Calculated properties

gas-phase dissociation Ru(acac)(CO) → Ru(acac) + CO, acac: acetylacetonato | PBE0-D3(BJ)//ωB97X-D3(BJ) (remark: not checked against measurements; a ground state's spin is unsure) | BDE(0 K): 2.67 eV
aqueous cleavage of the Y-O bond of Y(OH)2(H2O)-OSi(OH)3 (a cluster model of a silicate of Y) by water, hydrolysis in pure H₂O, 3 explicit waters in addition to the reactants | r2SCAN-D4/SMD//B3LYP-D4 (remark: this method missed its lab check; the metal has fewer neighbors than in many solids, so may react far more easily than its film; the metal may hold too few waters; ωB97M-V's barriers on metals are below measured ones; forms with a further bridge, which can be much lower, were left out) | Gibbs free energy barrier at 25 °C (largest rise from the reactants or any preceding minimum): 39.8 kJ mol⁻¹ | base-10 logarithm of the per-bond Eyring rate (s⁻¹) in neat water at 25 °C: 5.8
gaseous CuCp(NCMe), NCMe: acetonitrile | PBE0-D3(BJ) | shortest Cu-C distance, centre to ligand: 2.195 Å | longest Cu–C distance from central atom to ligand: 2.198 Å | r(Cu-N) between the central atom and the ligand: 1.807 Å | IAO charge on the central Cu: 0.84 e | QTAIM charge on the central Cu: 0.61 e
dissociation of adsorbed H2O2 into 2 adsorbed OH on W(110) | RPBE//rev-vdW-DF2 (remark: no saddle, as the path falls straight to the products; a reactant or product has no intact minimum) | E_max of the proposed path vs. gas-phase reactant: -1.68 eV
metal–ferroelectric–metal stack (P4mm BaTiO3 (001) film, TiN (001) electrodes, short-circuited), 16 cation planes thick, ending in TiO2 below and BaO above, rock-salt TiN strained to fit the film, abrupt single-domain model | r2SCAN+rVV10 (remark: not checked against measurements; the electrode is strained by up to 6.1%) | energy difference between the two polarisation directions (upward minus downward): 1.01 J m-2
indium gallium zinc oxide (P2/m, #10), Pt_Ga center, cation-ordered structure, total magnetic moment 1 μB for q = +2 and 0 μB for q = +1 | DFT-HSE06 (remark: such values missed their lab check) | free-to-bound emission linewidth at 0 K (electron capture in charge state +2): 0.47 eV
CrB-type zirconium monosilicide | r2SCAN + spin-orbit coupling + Boltzmann transport (remark: the same calculation in r2SCAN missed its lab check) | electron mean free path λ along a at 295 K, from the ρλ product and the phonon-limited resistivity: 17.9 nm | λb at 295 K, electron mean free path from (ρλ)_b/ρph,b: 16.8 nm | phonon-limited electron mean free path at 295 K along the c axis, calculated as ρλ divided by the phonon-limited resistivity: 18.8 nm | current-weighted average electronic mean free path in the a direction at 295 K: 19.9 nm | λe along b (current-weighted, T = 295 K): 18.0 nm | c-axis electron mean free path at 295 K (current-weighted average): 20.4 nm
polar orthorhombic (Pca21) Hf0.5Zr0.5O2 with Ga on 6.25% of the cation sites and compensating vacancies on 1.56% of the O sites, (111) film, equibiaxial strain -1%, one SQS realization (Hf15Zr15Ga2O63), lowest unconstrained path found for polarization switching in 32 f.u. | HSE06 on r2SCAN+rVV10 geometries (remark: not checked against measurements) | ferroelectric switching barrier: 17.6 meV per formula unit
gaseous TaOI, name: iodooxotantalum | ωB97M-V//ωB97X-D3(BJ) (remark: a ground state's spin is unsure) | Ta 5d character of the vertically ionized orbital: 83 % | I 5p character of the vertically ionized orbital: 10 % | hole-orbital weight outside the occupied free-atom shells (vertical ionization): 6 % | √⟨r²⟩ of the orbital emptied upon vertical ionization: 1.5 Å
gaseous CoF(OH), name: fluoro(hydroxo)cobalt | ωB97M-V//ωB97X-D3(BJ) (remark: not checked against measurements) | AIE: 10.24 eV | vertical electron affinity: 1.49 eV | electron affinity (adiabatic): 1.61 eV | VDE of the anion: 1.81 eV
theta-copper dialuminide (I4/mcm, #140), V_Al center | DFT-PBEsol (remark: not checked against measurements) | P_min, lowest principal value of the elastic dipole tensor Pij (P > 0 for expansion): -5.1 eV | intermediate eigenvalue of the elastic dipole tensor (positive for lattice expansion): -3.9 eV | maximum eigenvalue of the elastic dipole tensor Pij (positive = expansive): -0.3 eV
hafnium(IV) oxide (Pca2_1, #29), Ag_i center | DFT-HSE06 (remark: a lower state may be missing; the carriers may be the host's own; less sure for a partly filled d or f shell; the host's gap may be too narrow; this method missed its lab check) | triple donor level (3+/2+) above Ev: 0.73 eV | triple donor level (3+/2+) below Ec: 5.34 eV | double donor level (2+/1+) above Ev: 1.24 eV | double donor level (2+/1+) below Ec: 4.83 eV | transition level (1+/1-) above Ev: 4.52 eV | transition level (1+/1-) below Ec: 1.55 eV
amorphous SiO2 with 4.1 F per nm², C atom (in CH3; bonded to 3 H, and to Si of the surface) of reacted AlMe2Cl (split into CH3AlCl (on O) and CH3 (on Si)), coverage 0.69 per nm² | HSE06 ΔSCF on r2SCAN+rVV10 geometries (remark: its lab check passed, but had no case like this; one small patch, and a learned potential made the glass; the surface is metastable, as it has a lower form; other products may be lower) | C 1s core ionization energy (relative to the vacuum level of the surface with no adsorbate, calibrated using one experimental peak): 290.59 eV
adsorbed atomic aluminum on Al-terminated NiAl(100), surface cell area 1.0 nm² | rev-vdW-DF2 (remark: lies above a mixture of thinner and denser layers in rev-vdW-DF2) | φ (coverage 10.0 nm⁻²): 4.51 eV | mean Bader charge per adsorbate at 10.0 per nm²: 0.01 e
O vacancy near the amorphous HfO2/amorphous InGaZnO4 interface, 1.0 angstroms inside the InGaZnO4 (amorphous) from interface 1 | DFT-HSE06 (remark: one site in one model; shallow levels aren't counted; includes a wider rearrangement of the stack; a lower structure may be missing) | charge state stable throughout the band gap of amorphous InGaZnO4: 2 e
hydroxyl-covered (0001) face of alpha-Al2O3 with 15.3 bridged OH groups/nm², band of the O-H stretch of OH bonded to two Al (the higher in wavenumber of 2 such; 2 modes per cell) at the reacting site before the step O-H* + Hf(MeCp)2Me(OMe) → O-Hf(MeCp)2(OMe)* + CH4, cell area 1.4 nm² | DFT-PBEsol (remark: such values missed their lab check in r2SCAN+rVV10) | harmonic vibrational frequency (intensity-weighted average): 3757 cm⁻¹
amorphous InZnO_x (In/Zn = 5/1), O atom (bonded to 3 In; 3.20 Å from the defect) at an O vacancy (charge 0; the missing O was bonded to 4 In; nearest metals In at 2.1 Å, In at 2.2 Å, In at 2.6 Å, In at 2.7 Å and Zn at 3.3 Å) | HSE06 on r2SCAN geometries (remark: such values missed their lab check; a learned potential made the glass; the structure isn't a minimum in HSE06) | C_Q(¹⁷O): 6.14 MHz
interstitial Cl in amorphous In-Ga-Zn oxide (In:Ga:Zn = 1:4:1), at a site where it rests at charge -1 as a chloride ion, with Cl bonded to Zn at 2.46 Å, In at 2.79 Å, In at 2.89 Å, Fermi level at the conduction band minimum, against ½Cl2 | DFT-HSE06 (remark: a learned potential made the glass; not checked against measurements; one site in one model; includes a lasting rearrangement of the glass) | formation energy of the defect in the -1 charge state: -0.49 eV
Ni_5/h-BN monolayer, lowest-lying isomer found, unreacted with the support | DFT-PBEsol (remark: the same calculation in r2SCAN+rVV10 missed its lab check) | per-atom dissociation energy of the supported cluster into isolated adatoms: 1.63 eV | binding energy of one atom to the rest of the adsorbed cluster, relative to an isolated adatom (positive if bound): 1.88 eV | formation energy per metal atom (reference: bulk metal): 2.31 eV | binding energy per atom relative to free atoms (positive = bound): 3.15 eV | fragmentation energy into adsorbed clusters of 3 and 2 atoms: 3.30 eV
zinc-blende indium monophosphide, O_P center, BTE-RTA, T = 300 K, q = +1, n_def = 1e20 cm⁻³, carrier-phonon scattering not included | HSE06 (partly with r2SCAN force constants) + T-matrix and Boltzmann transport (remark: the same calculation in r2SCAN missed its lab check on dopants that give free carriers; the defect's scattering is probably a little low; the change in the bonds probably reaches beyond the atoms calculated) | frequency at which the cumulative κL reaches 50% of its total: 1.4 THz | phonon mean free path Λ corresponding to a normalized cumulative thermal conductivity of 50%: 600 nm
Ge-doped polar orthorhombic (Pca2_1) ZrO2 with Ge on 6.25% of the cation sites and uncompensated vacancies on 3.12% of the O sites, at zero stress, single quasirandom Zr30Ge2O62 supercell without domain walls, tensor axes: 1 long axis, 3 along P (P = 0 in fluorite) | DFT-PBEsol (remark: not checked against measurements) | e31: -2.01 C m⁻² | e32: -2.24 C m⁻² | e15: -0.63 C m⁻² | e24: 0.68 C m⁻²
SF4 adsorbed on Cl-terminated Si(100)-(2×1) with one Cl per dimer atom, molecular adsorption, coverage 0.85 nm⁻² | rev-vdW-DF2//r2SCAN+rVV10 (remark: not checked against measurements; at best metastable, as a reacted form is lower in r2SCAN+rVV10) | adsorption energy, defined as E(adsorbate/surface) − E(surface) − E(free adsorbate): -0.19 eV
rhodium aluminide (Pm-3m, #221), free-standing wire, 0.98 nm across and running along [110],, modeled as a periodic Al12Rh12 cell of 24 atoms | RPBE on rescaled r2SCAN geometries | N(EF): 0.348 states/(eV atom)
α-AlF3(01-12) with a single AlF3 ad-unit, reaction Al* + 3 F* + 2 SiBr4(g) → AlFBr2(g) + 2 SiFBr3(g) at the added Al atom (originally bonded to 5 F), 1.92 nm² surface cell | RPBE//r2SCAN+rVV10 (remark: r2SCAN+rVV10 missed its lab check on which materials etch) | ΔE_overall per atom removed: 1.29 eV
gaseous Ni(C5Me5)2 | ωB97M-V//PBE0-D3(BJ) | broken-symmetry singlet–triplet energy difference, E(BS singlet) − E(triplet): 40.8 kJ mol⁻¹
phosphosilicate glass with one P to eight Si (modelled as Si32P4O74), one HCl molecule, at one cell's bottleneck, in a ring of 9 Si, 1 P and 10 O atoms, centred 2.14 Å from the nearest atom of the undisturbed glass, closest contact H to O 2.06 Å | rev-vdW-DF2 on r2SCAN+rVV10 geometries (remark: not checked against measurements; the glass is a bond-switching model; for the intact gas, which may also react with the glass; a lower path may be missing) | activation energy for permeation, from the gas phase to the top of the easiest path through the glass: 1.22 eV | migration energy Em (deepest site to the peak of the lowest-barrier path across the glass): 1.64 eV
hydrolysis of the Si–N bond in the silicon nitride cluster model Si(NH2)(OH)2-N(SiH3)2 by water in aqueous solution, associative route in pure H₂O, 3 explicit waters in addition to the reactants | r2SCAN-D4/SMD//B3LYP-D4 (remark: this method missed its lab check; in ωB97M-V/SMD it lies below a neighboring minimum, so is no barrier from that side) | Gibbs free energy of the second transition state (H transfer) relative to the separated reactants at 25 °C: 38.5 kJ mol⁻¹ | relative Gibbs energy of TS3 (Si-N scission and H transfer, 25 °C, separated reactants = 0): 37.3 kJ mol⁻¹
H/Si(110), neutral Bi atom on Si's site, 1.25 nm² surface cell | r2SCAN+rVV10 (remark: this method missed its lab check) | segregation energy from the sixth atomic layer to the top atomic layer, negative if favourable: 0.09 eV | energy change on moving the atom from the sixth layer to the second layer: 0.02 eV | E_seg (layer 6 → layer 3), negative if favorable: 0.01 eV | segregation energy from the sixth to the fourth atomic layer, negative if favourable: -0.02 eV | segregation energy from the sixth atomic layer to the top atomic layer, with that site's H gone to the gas as ½ H2 (negative if favourable): -1.51 eV
hydroxylated wurtzite ZnO(0001), with 5.6 bridging OH per nm², band of the Mo-O stretch of O bonded to Mo (one mode per cell) at the reacting site after the step O-H* + MoO2Cl2 → O-MoO2Cl* + HCl, 1.1 nm² cell | DFT-PBEsol (remark: such values missed their lab check in r2SCAN+rVV10; the slab has an unscreened polarization field; the product may have lower forms) | harmonic frequency ω: 989 cm⁻¹
hydrogen adatom on C2H5-precovered ruthenium (10-15) (5.9 × 10¹⁴ C2H5 per cm²), surface cell area 1.35 nm² | RPBE//rev-vdW-DF2 (remark: the same calculation in rev-vdW-DF2 missed its lab check on clean surfaces; the layer rearranges into a lower form than its reference; the search may have missed a lower arrangement of the layer) | E_form (ref. H2(g)): -0.43 eV | adsorption energy penalty vs. the clean surface (positive = weaker binding): 0.10 eV
H overlayer of adatoms on Si-terminated CoSi2(111), surface cell area 1.12 nm² | rev-vdW-DF2 (remark: not checked against measurements) | ΔEf per adsorbate at 0.9 nm^-2 vs. H2(g), mean: -0.36 eV | ΔEf per adsorbate at 2.7 nm^-2 vs. H2(g), mean: -0.39 eV | ΔEf per adsorbate at 5.4 nm^-2 vs. H2(g), mean: -0.33 eV | ΔEf per adsorbate at 10.8 nm^-2 vs. H2(g), mean: -0.28 eV | ΔEf per adsorbate at 13.5 nm^-2 vs. H2(g), mean: -0.28 eV | ΔEf per adsorbate at 16.1 nm^-2 vs. H2(g), mean: -0.20 eV
YPd (Cmcm) | LAK (remark: not checked against measurements) | (ρ₀λ)_a, constant mean free path: 12.0 ×10⁻¹⁶ Ω m² | ρλ along the b axis at constant λ: 23.2 ×10⁻¹⁶ Ω m² | product of bulk resistivity and electron mean free path for current along c, with constant mean free path: 8.69 ×10⁻¹⁶ Ω m² | (ρ₀λ)_avg, average over transport directions, constant mean free path: 12.4 ×10⁻¹⁶ Ω m²